Computed values

ZrF4(100) in the β phase, reaction Zr(CH3CN)* + 4 F* → Zr vacancy + ZrF4(CH3CN)(g) at a top Zr atom (originally bonded to 6 F), 1.54 nm² slab cell by RPBE//r2SCAN+rVV10 (remark: not checked against measurements) => etch product desorption energy 0.74 eV
insertion reaction IrH(CO)4 + SiH2 → Ir(SiH3)(CO)4 in the gas phase by PBE0-D3(BJ) on a saddle from the learned potential OrbMol-v2 (remark: not checked against measurements; DFT didn't confirm this saddle) => singlet TS electronic energy with respect to the isolated reactants -22.0 kJ/mol
ZrBr4 (space group P2/c, #13) by r2SCAN+rVV10//rev-vdW-DF2 (remark: not checked against measurements; has imaginary modes) => heat of formation (from solid Zr and Br₂ gas) -1.83 eV/atom
HfZrO4 (space group Cmmm, #65), tungsten dopant on a hafnium site (W_Hf) by G0W0 from r2SCAN + r2SCAN relaxation energies (remark: spin-orbit coupling matters here, and is left out; less sure for a partly filled d or f shell; the host's gap may be too narrow; not converged with the cell's size; not checked against measurements) => (2+/+) CTL above the VBM 3.07 eV
GaAs(110) surface without adsorbates, reaction SiH4(g) → SiH3* + H* (dissociative adsorption; SiH3 goes to the As atom and H to the Ga atom) at two bonded surface atoms (bare Ga and bare As), in-plane supercell area 1.35 nm² by HSE06-D3(BJ)//r2SCAN+rVV10 (remark: r2SCAN+rVV10 missed its lab check on barriers; a lower path may exist) => Ea (relative to the adsorbed state) 1.21 eV, apparent activation energy (TS relative to the separated reactants) 0.74 eV, backward reaction barrier 1.58 eV, effective energy barrier (largest climb from any state to any later state on the path) 1.21 eV
Rh(PF3)3 adsorbed on the Al/Rh termination of RhAl(110) by rev-vdW-DF2 => net Bader charge of the adsorbate -0.93 e, ΔΦ upon adsorption (1 adsorbate per 1.77 nm²) 0.26 eV, highest unscaled harmonic adsorbate frequency ω_max 844 cm-1
amorphous gallium zinc oxide with an atomic Ga:Zn ratio of 1:2, Zn atom (neighbours O at 2.00, 2.01, 2.01 and 2.02 Å; nearest metal Zn at 3.09 Å; 4.97 Å from the defect) at an O vacancy (charge +1; the missing O was bonded to 1 Ga and 3 Zn; nearest metals Ga at 1.7 Å, Zn at 1.8 Å, Zn at 2.6 Å, Zn at 2.6 Å and Zn at 3.5 Å) by HSE06 on r2SCAN geometries (remark: a learned potential made the glass; this form is never the stable one in HSE06) => spin-up minus spin-down s-electron count in the atomic PAW sphere 0.003 electrons, p-projected spin density integrated over the atomic PAW sphere 0.003 electrons, local d spin magnetization in the PAW sphere 0.001 electrons
gas-phase dissociative ionization e⁻ + YMe → Y + CH3⁺ + 2 e⁻ by B2GP-PLYP-D3(BJ)//ωB97X-D3(BJ) (remark: not checked against measurements; an atom's spin-orbit lowering may be too small) => Eth (thermochemical, 0 K) 12.62 eV
amorphous indium gallium oxide with an atomic In:Ga ratio of 2:1, O atom (bonded to 3 In and 1 Ga; 3.40 Å from the defect) at interstitial H (charge -1; as H on metal; nearest metals Ga at 1.8 Å, In at 1.8 Å, In at 2.9 Å, Ga at 3.0 Å and Ga at 3.3 Å) by LAK on r2SCAN geometries (remark: such values missed their lab check; a learned potential made the glass; usually not the lowest form at this charge) => NQCC C_Q for ¹⁷O 2.91 MHz
Si(100)-(2×1) slab with one H per dimer atom, after 3.4 HF molecules per nm² are adsorbed, reaction HF(g) → HF(surface, split or whole), 1.18 nm² slab cell by RPBE//r2SCAN+rVV10 (remark: r2SCAN+rVV10 missed its lab check on metals; a rebuilt layer, which a real surface needn't reach) => mean ΔE_rxn from zero up to this coverage -0.90 eV, mean reaction energy between 2.5 nm⁻² and this coverage -1.15 eV
(0001) face of beta-Si3N4 bearing 6.0 NH2 and 6.0 NH species per square nanometre, C atom (bonded to 2 H, C and Zn; one of 2 alike) of intact adsorbed ZnEt2, coverage = 0.67/nm2 by r2SCAN ΔSCF on r2SCAN+rVV10 geometries (remark: its lab check passed, but had no case like this) => C 1s XPS binding energy referred to the vacuum level of the surface before adsorption and calibrated to a single measured peak 287.23 eV
the gas-phase dissociation NbFCl3 → NbCl3 + F by PBE0-D3(BJ)//ωB97X-D3(BJ) (remark: not checked against measurements) => BDE(0 K) 5.48 eV